r2SCAN predicts that IrY3Ge3 in C2/m, #12 has a Ge 4p orbital occupancy per atom of 3.0 and a normalized first moment of the occupied Ge 4p projected density of states about EF of -2.99 eV.
r2SCAN+rVV10 predicts that SnI3Cl in P21 has a Sn 5s orbital occupancy per atom of 1.2, a centre of gravity of the occupied Sn 5s states with respect to the top of the valence band of -7.91 eV, a Sn 5p orbital occupancy per atom of 2.0, an I 5p orbital occupancy per atom of 5.2, a centre of gravity of the occupied I 5p states with respect to the top of the valence band of -1.35 eV and a Cl 3p orbital occupancy per atom of 5.4.
r2SCAN+rVV10 predicts that C2H6O6Sr in P212121, #19 has a H 1s orbital occupancy per atom of 0.5, a centre of gravity of the occupied H 1s states with respect to the top of the valence band of -5.68 eV, a C 2p orbital occupancy per atom of 1.9, a centre of gravity of the occupied C 2p states with respect to the top of the valence band of -5.32 eV, an O 2p orbital occupancy per atom of 4.9 and a centre of gravity of the occupied O 2p states with respect to the top of the valence band of -2.71 eV.
r2SCAN predicts that In2Ag5O6 in P-31m, #162 has an Ag 4d orbital occupancy per atom of 9.7, a normalized first moment of the occupied Ag 4d projected density of states about EF of -3.17 eV, an In 5s orbital occupancy per atom of 0.5, a normalized first moment of the occupied In 5s projected density of states about EF of -5.21 eV, an In 5p orbital occupancy per atom of 0.7 and a normalized first moment of the occupied In 5p projected density of states about EF of -3.71 eV.
r2SCAN+rVV10 gives IrNi5Te12 in C2/m, #12 a Ni 3d orbital occupancy per atom of 8.8, a normalized first moment of the occupied Ni 3d projected density of states about EF of -2.65 eV, an Ir 5d orbital occupancy per atom of 8.1, a normalized first moment of the occupied Ir 5d projected density of states about EF of -3.02 eV, a Te 5s orbital occupancy per atom of 1.9 and a normalized first moment of the occupied Te 5s projected density of states about EF of -11.77 eV.
r2SCAN gives V2Ru5SiB2 in P4/mbm a B 2p orbital occupancy per atom of 2.4 and a normalized first moment of the occupied B 2p projected density of states about EF of -4.69 eV.
r2SCAN gives ZnCuYGe2 in I-4m2, #119 a Ge 4s orbital occupancy per atom of 1.4, a normalized first moment of the occupied Ge 4s projected density of states about EF of -9.75 eV, a Ge 4p orbital occupancy per atom of 3.4 and a normalized first moment of the occupied Ge 4p projected density of states about EF of -4.00 eV.
r2SCAN gives GaCuZrGe in P4/nmm, #129 a Ga 4p orbital occupancy per atom of 2.0, a normalized first moment of the occupied Ga 4p projected density of states about EF of -2.94 eV, a Ge 4s orbital occupancy per atom of 1.4, a normalized first moment of the occupied Ge 4s projected density of states about EF of -8.91 eV, a Ge 4p orbital occupancy per atom of 3.1 and a normalized first moment of the occupied Ge 4p projected density of states about EF of -3.19 eV.
r2SCAN+rVV10 predicts that In2Sr2BaSb4 in C2/m, #12 has a Ba 5p orbital occupancy per atom of 6.0, a normalized first moment of the occupied Ba 5p projected density of states about EF of -13.79 eV, an In 5s orbital occupancy per atom of 1.3, a normalized first moment of the occupied In 5s projected density of states about EF of -5.84 eV, an In 5p orbital occupancy per atom of 1.9 and a Sb 5s orbital occupancy per atom of 1.7.
r2SCAN predicts that YAgOSe in P4/nmm has an Ag 4d orbital occupancy per atom of 9.8, a centre of gravity of the occupied Ag 4d states with respect to the top of the valence band of -3.81 eV, an Y 4d orbital occupancy per atom of 1.3, a centre of gravity of the occupied Y 4d states with respect to the top of the valence band of -3.60 eV, an O 2p orbital occupancy per atom of 4.9 and a centre of gravity of the occupied O 2p states with respect to the top of the valence band of -3.41 eV.
r2SCAN gives L10 PtCr a Cr 3d orbital occupancy per atom of 4.9, a normalized first moment of the occupied Cr 3d projected density of states about EF of -2.00 eV, a Pt 5d orbital occupancy per atom of 8.9 and a normalized first moment of the occupied Pt 5d projected density of states about EF of -3.91 eV.
r2SCAN+rVV10 gives Ba6As2PCl3 in C2/m, #12 a P 3p orbital occupancy per atom of 5.0, a centre of gravity of the occupied P 3p states with respect to the top of the valence band of -0.43 eV, a Cl 3p orbital occupancy per atom of 5.8 and a centre of gravity of the occupied Cl 3p states with respect to the top of the valence band of -4.66 eV.
r2SCAN gives Sc2CoIr in P4/mmm a Sc 3d orbital occupancy per atom of 1.9, a normalized first moment of the occupied Sc 3d projected density of states about EF of -2.21 eV, a Co 3d orbital occupancy per atom of 7.9, a normalized first moment of the occupied Co 3d projected density of states about EF of -1.73 eV, an Ir 5d orbital occupancy per atom of 8.1 and a normalized first moment of the occupied Ir 5d projected density of states about EF of -2.86 eV.
r2SCAN predicts that Sc3VFe8 in R3m has a Sc 3d orbital occupancy per atom of 2.0, a normalized first moment of the occupied Sc 3d projected density of states about EF of -1.88 eV, a V 3d orbital occupancy per atom of 3.8, a normalized first moment of the occupied V 3d projected density of states about EF of -2.07 eV, a Fe 3d orbital occupancy per atom of 6.8 and a normalized first moment of the occupied Fe 3d projected density of states about EF of -2.49 eV.
r2SCAN gives Pt6Ba2SiSb in C2/m, #12 a Ba 5p orbital occupancy per atom of 6.0, a normalized first moment of the occupied Ba 5p projected density of states about EF of -13.37 eV, a Pt 5d orbital occupancy per atom of 9.2, a normalized first moment of the occupied Pt 5d projected density of states about EF of -3.15 eV, a Si 3p orbital occupancy per atom of 2.9 and a normalized first moment of the occupied Si 3p projected density of states about EF of -4.26 eV.
r2SCAN gives Sn2Au2LaBa in P-3m1, #164 an Au 5d orbital occupancy per atom of 9.6, a normalized first moment of the occupied Au 5d projected density of states about EF of -4.52 eV, a Sn 5s orbital occupancy per atom of 1.5, a normalized first moment of the occupied Sn 5s projected density of states about EF of -7.18 eV, a Sn 5p orbital occupancy per atom of 3.3 and a normalized first moment of the occupied Sn 5p projected density of states about EF of -1.90 eV.
r2SCAN gives Zn4Sr3Ge4 in Immm, #71 a Zn 3d orbital occupancy per atom of 10, a normalized first moment of the occupied Zn 3d projected density of states about EF of -7.74 eV, a Ge 4s orbital occupancy per atom of 1.7, a normalized first moment of the occupied Ge 4s projected density of states about EF of -8.77 eV, a Ge 4p orbital occupancy per atom of 4.0 and a normalized first moment of the occupied Ge 4p projected density of states about EF of -2.62 eV.
r2SCAN predicts that GaIr2Fe4Si in P-4m2, #115 has a Fe 3d orbital occupancy per atom of 6.7, a normalized first moment of the occupied Fe 3d projected density of states about EF of -2.76 eV, an Ir 5d orbital occupancy per atom of 8.1, a normalized first moment of the occupied Ir 5d projected density of states about EF of -3.74 eV, a Ga 4s orbital occupancy per atom of 1.2 and a normalized first moment of the occupied Ga 4s projected density of states about EF of -8.15 eV.
r2SCAN gives Cu3Ca2Si2 in C2/m, #12 a Cu 3d orbital occupancy per atom of 9.7, a normalized first moment of the occupied Cu 3d projected density of states about EF of -3.62 eV, a Si 3p orbital occupancy per atom of 3.7 and a normalized first moment of the occupied Si 3p projected density of states about EF of -3.25 eV.
r2SCAN predicts that Ag2PO4 in P21/m, #11 has an Ag 4d orbital occupancy per atom of 9.7, a normalized first moment of the occupied Ag 4d projected density of states about EF of -2.27 eV, a P 3p orbital occupancy per atom of 1.1, a normalized first moment of the occupied P 3p projected density of states about EF of -5.87 eV, an O 2p orbital occupancy per atom of 5.0 and a normalized first moment of the occupied O 2p projected density of states about EF of -3.79 eV.
r2SCAN gives Al7Ru5Zr6 in P63/mcm, #193 a Zr 4d orbital occupancy per atom of 3.0, a normalized first moment of the occupied Zr 4d projected density of states about EF of -1.92 eV, a Ru 4d orbital occupancy per atom of 7.4, a normalized first moment of the occupied Ru 4d projected density of states about EF of -2.36 eV, an Al 3p orbital occupancy per atom of 2.3 and a normalized first moment of the occupied Al 3p projected density of states about EF of -2.92 eV.
r2SCAN+rVV10 predicts that NaTlHfCl6 in P-31c has a Tl 6s orbital occupancy per atom of 2.0, a centre of gravity of the occupied Tl 6s states with respect to the top of the valence band of -2.83 eV, a Tl 6p orbital occupancy per atom of 0.7, a Hf 5d orbital occupancy per atom of 2.4, a Cl 3p orbital occupancy per atom of 5.4 and a centre of gravity of the occupied Cl 3p states with respect to the top of the valence band of -2.12 eV.
r2SCAN gives ordered TaGa1.5Al1.5 in P-4m2, #115 an Al 3p orbital occupancy per atom of 2.1 and a normalized first moment of the occupied Al 3p projected density of states about EF of -4.48 eV.
r2SCAN+U gives Ba2MnAs2O8 in P-1, #2 a Ba 5p orbital occupancy per atom of 5.9, a centre of gravity of the occupied Ba 5p states with respect to the top of the valence band of -11.80 eV, a Mn 3d orbital occupancy per atom of 5.2, a centre of gravity of the occupied Mn 3d states with respect to the top of the valence band of -2.80 eV, an As 4s orbital occupancy per atom of 0.5 and a centre of gravity of the occupied As 4s states with respect to the top of the valence band of -9.19 eV.
r2SCAN+U gives Ba3VB3O9 in R-3, #148 an O 2p orbital occupancy per atom of 5.1 and a centre of gravity of the occupied O 2p states with respect to the top of the valence band of -3.84 eV.
r2SCAN gives ZrInAgS4 in Imma, #74 a S 3p orbital occupancy per atom of 4.7 and a centre of gravity of the occupied S 3p states with respect to the top of the valence band of -2.59 eV.
r2SCAN+rVV10 gives USr2Cs3Se6 in C2/m, #12 a Cs 5p orbital occupancy per atom of 6.0, a centre of gravity of the occupied Cs 5p states with respect to the top of the valence band of -8.13 eV, a U 6d orbital occupancy per atom of 2.6, a U 5f orbital occupancy per atom of 2.8, a centre of gravity of the occupied U 5f states with respect to the top of the valence band of -0.53 eV and a Se 4p orbital occupancy per atom of 5.0.
r2SCAN predicts that CuMg4Sr in Pmma, #51 has a Cu 3d orbital occupancy per atom of 9.9 and a normalized first moment of the occupied Cu 3d projected density of states about EF of -3.16 eV.
r2SCAN predicts that Mo9Tl2S11 in R-3, #148 has a Tl 6s orbital occupancy per atom of 1.9, a normalized first moment of the occupied Tl 6s projected density of states about EF of -5.03 eV, a Tl 6p orbital occupancy per atom of 0.9, a Mo 4d orbital occupancy per atom of 5.1, a normalized first moment of the occupied Mo 4d projected density of states about EF of -2.67 eV and a S 3p orbital occupancy per atom of 4.5.
r2SCAN predicts that AlPtPdNi in Pmmm, #47 has a Ni 3d orbital occupancy per atom of 8.8, a normalized first moment of the occupied Ni 3d projected density of states about EF of -1.60 eV, a Pd 4d orbital occupancy per atom of 9.3, a normalized first moment of the occupied Pd 4d projected density of states about EF of -3.60 eV, a Pt 5d orbital occupancy per atom of 9.0 and a normalized first moment of the occupied Pt 5d projected density of states about EF of -3.73 eV.
r2SCAN gives Zn3NiY2 in Pmm2, #25 an Y 4d orbital occupancy per atom of 2.5, a normalized first moment of the occupied Y 4d projected density of states about EF of -2.03 eV, a Ni 3d orbital occupancy per atom of 8.9, a normalized first moment of the occupied Ni 3d projected density of states about EF of -1.71 eV, a Zn 3d orbital occupancy per atom of 9.9 and a normalized first moment of the occupied Zn 3d projected density of states about EF of -7.32 eV.
r2SCAN+U+rVV10 gives RbVBr3 in P63cm a Rb 4p orbital occupancy per atom of 6.0, a centre of gravity of the occupied Rb 4p states with respect to the top of the valence band of -10.80 eV, a V 3d orbital occupancy per atom of 3.7, a centre of gravity of the occupied V 3d states with respect to the top of the valence band of -0.91 eV, a Br 4p orbital occupancy per atom of 5.6 and a centre of gravity of the occupied Br 4p states with respect to the top of the valence band of -2.96 eV.